DFT results

## hexagonal close-packed platinum, (10-10)-oriented surface, thickness t = 9.6 Å
DFT-PBEsol results
remark: doubtful: it includes the strain energy of another functional's geometry
surface energy γ: 1.45 J m⁻²
experiment: Pt (Fm-3m): mean surface energy 2.28 J/m² (at the melting point)

## orthorhombic ThWB4 [Cmmm], (010)-oriented surface, thickness t = 4.8 Å
r2SCAN+SOC results
remark: doubtful: it includes the strain energy of another functional's geometry
surface energy γ: 2.53 J m⁻²

## beta-PdCu, (110)-oriented surface, thickness t = 12.8 Å
WC results
remark: doubtful: it includes the strain energy of another functional's geometry
surface energy γ: 1.72 J m⁻²

## orthorhombic TiNiGe [Pnma], (010)-oriented surface, thickness t = 7.5 Å
DFT-PBEsol results
remark: doubtful: it includes the strain energy of another functional's geometry
surface energy γ: 2.59 J m⁻²

## hcp Ni [P63/mmc], (10-10) surface, 17.2 Å film
EAM (force field) results
surface energy γ: 1.84 J m⁻²
experiment: Ni (Fm-3m): mean surface energy 2.28 J/m²

## trigonal W2Ta [P-3m1], (10-10)-oriented surface, thickness t = 3.9 Å
PET-MAD-S 1.6 (machine-learned potential) results
surface energy γ: 3.40 J m⁻²

## tetragonal LaRu2P2 [I4/mmm], (101)-oriented surface, thickness t = 3.8 Å
DFT-PBE results
surface energy γ: 1.49 J m⁻²

## rhombohedral copper chromium diselenide [R3m], (11-20)-oriented surface, thickness t = 5.5 Å
PET-OMat-S (machine-learned potential) results
surface energy γ: 0.48 J m⁻²

## orthorhombic In5N4As [Imm2], (100)-oriented surface, thickness t = 3.7 Å
DFT (r2SCAN) results
remark: doubtful: it includes the strain energy of another functional's geometry
surface energy γ: 0.80 J m⁻²

## AlN [Fm-3m], (110) surface, 8.6 Å film
PBE+D3(BJ) results
remark: doubtful: it includes the strain energy of another functional's geometry
surface energy γ: 3.78 J m⁻²

## GaAlP2 [P3m1], (11-20) surface, 9.6 Å film
DFT-PBEsol results
surface energy γ: 0.84 J m⁻²

## cubic MnAl12 [Im-3], (001)-oriented surface, thickness t = 3.7 Å
DFT-PBEsol results
surface energy γ: 1.30 J m⁻²

## orthorhombic VWSi4 [Cmmm], (010)-oriented surface, thickness t = 11.7 Å
DFT-PBEsol results
surface energy γ: 2.59 J m⁻²

## titanium(IV) oxide(B), (001)-oriented surface, thickness t = 18.8 Å
DFT-PBE results
remark: doubtful: it includes the strain energy of another functional's geometry
surface energy γ: 0.39 J m⁻²
experiment: TiO2 (rutile, P42/mnm): mean surface energy 2.2 J/m² (surface enthalpy)

## tetragonal argentic oxide [I4_1/a], (001)-oriented surface, thickness t = 11.5 Å
DFT-PBEsol results
surface energy γ: 0.77 J m⁻²

## orthorhombic ordered Zr0.5Ti0.5Si [Pmn2_1], (100)-oriented surface, thickness t = 7.5 Å
DFT-PBEsol results
remark: doubtful: it includes the strain energy of another functional's geometry
surface energy γ: 2.07 J m⁻²

## 2H-aluminum monophosphide, (11-20)-oriented surface, thickness t = 11.7 Å
SevenNet-l3i5 (machine-learned potential) results
surface energy γ: 0.82 J m⁻²

## monoclinic CrPAs [C2/m], (100)-oriented surface, thickness t = 14.6 Å
DFT-PBE results
remark: doubtful: it includes the strain energy of another functional's geometry
surface energy γ: 1.22 J m⁻²

## Si3CGe2 [P3m1], (11-20) surface, 5.5 Å film
PET-MAD-S 1.6 (machine-learned potential) results
surface energy γ: 0.89 J m⁻²

## orthorhombic disilver selenide, (100)-oriented surface, thickness t = 9.0 Å
CHGNet 0.3.0+D3(BJ) (machine-learned potential) results
surface energy γ: 0.63 J m⁻²

## CrB-type ZrNi, (001)-oriented surface, thickness t = 10.2 Å
MACE-MPA-0 (machine-learned potential) results
surface energy γ: 1.75 J m⁻²

## orthorhombic caesium peroxide [Immm], (010)-oriented surface, thickness t = 9.5 Å
DFT-PBEsol results
surface energy γ: 0.18 J m⁻²

## Cr2AsSb [P-6m2], (11-20) surface, 7.6 Å film
MACE-MPA-0 (machine-learned potential) results
surface energy γ: 1.02 J m⁻²

## trigonal InGaAlAs3 [P3m1], (11-20)-oriented surface, thickness t = 8.3 Å
DFT-PBE results
surface energy γ: 0.51 J m⁻²